| compound | space group | theory | theoretical band gap [eV] |
|---|---|---|---|
| tetragonal Zn3SSe2 | I-4m2 | PBEsol+D3(BJ) | 1.4 |